Compound & Case & Method & Remark & Result \\
\hline
TiN(111), with a full layer of O in the places of the next N, and H on one O in three & N atom (in C6H20N3Sn, which has no bond to the surface; bonded to 2 C and Sn) of reacted Sn(NMe2)4 (split into C6H20N3Sn (with H2 from the slab, with no bond to the surface) and C2H7N (with H from the slab, with no bond to the surface)), coverage 1.08 per nm² & r2SCAN ΔSCF on r2SCAN+rVV10 geometries & not checked against measurements; an idealized termination; other products may be lower & initial-state part of the N 1s shift (relative to N bonded to 2 C and Sn in gaseous Sn(NMe2)4, after adding the adsorbate-free surface's work function) -0.53 eV \\
pristine CoSi₂(111) terminated by a complete Si–Co–Si triple layer & N atom (in C6H18N3Sn; bonded to 2 C and Sn) of reacted Sn(NMe2)4 (split into C6H18N3Sn (on Co and Si) and C2H6N (on Si)), adsorption density 0.91 nm⁻² & r2SCAN ΔSCF on r2SCAN+rVV10 geometries & not checked against measurements; other products may be lower & initial-state part of the N 1s shift (relative to N bonded to 2 C and Sn in gaseous Sn(NMe2)4, after adding the adsorbate-free surface's work function) 1.94 eV \\
hydroxylated hexagonal La₂O₃(0001) with a surface OH concentration of 10.0 × 10¹⁴ cm⁻² & N atom (in C6H16HfN2; bonded to 2 C and Hf; one of 2 alike) of the adsorbed product of the step O-H* + O-Hf(NEtMe)3* → (O)2Hf(NEtMe)2* + HNEtMe (earlier: Hf(NEtMe)4 binds at O-H and loses NEtMe as HNEtMe), adsorption density 0.83 nm⁻² & r2SCAN ΔSCF on r2SCAN+rVV10 geometries & not checked against measurements; one of several forms of this termination; the surface is metastable, as it has a lower form; the product may have lower forms & initial-state part of the N 1s shift (relative to N bonded to 2 C and Hf in gaseous Hf(NEtMe)4) -1.20 eV \\
InGaZnO₄ (amorphous, bare surface) & N atom (bonded to N, and to Zn of the surface) of intact adsorbed N2O, adsorption density 0.86 nm⁻² & r2SCAN ΔSCF on r2SCAN+rVV10 geometries & not checked against measurements; one small patch, and a learned potential made the glass & initial-state part of the N 1s shift (relative to N bonded to N in gaseous N2O) 1.78 eV \\
monoclinic HfO₂(-111) hydroxylated to 2.3 bridged and 2.3 terminal OH groups/nm² & N atom (bonded to N and O) of intact adsorbed N2O, adsorption density 0.76 nm⁻² & r2SCAN ΔSCF on r2SCAN+rVV10 geometries & not checked against measurements & initial-state part of the N 1s shift (relative to N bonded to N and O in gaseous N2O) 0.47 eV \\
Ru(0001), with a full layer of H in fcc hollows & N atom (in C7H20NSi, which has no bond to the surface; bonded to H, 2 C and Si) of reacted SiMe3(NEt2) (turned into C7H20NSi (with H from the slab, with no bond to the surface)), coverage 0.99 per nm² & r2SCAN ΔSCF on r2SCAN+rVV10 geometries & not checked against measurements; other products may be lower & initial-state part of the N 1s shift (relative to N bonded to 2 C and Si in gaseous SiMe3(NEt2), after adding the adsorbate-free surface's work function) 5.16 eV \\
bare α-Al2O3(0001) & N atom (bonded to C and W) of intact adsorbed W(NtBu)2(NMe2)2, coverage 0.73 per nm² & r2SCAN ΔSCF on r2SCAN+rVV10 geometries & not checked against measurements & initial-state part of the N 1s shift (relative to N bonded to C and W in gaseous W(NtBu)2(NMe2)2) 2.32 eV \\
bare β-Si3N4(0001) & surface N atom (bonded to N and Si; 0.6 Å above the adsorbate-free surface's top heavy atom) beside reacted O3 (split into O (on Si) and O2 (on N and Si)), coverage 0.67 per nm² & r2SCAN ΔSCF on r2SCAN+rVV10 geometries & its lab check passed, but had no case like this; the surface is metastable, as it has a lower form; other products may be lower & initial-state part of the N 1s shift (relative to the substrate's own line) 2.19 eV \\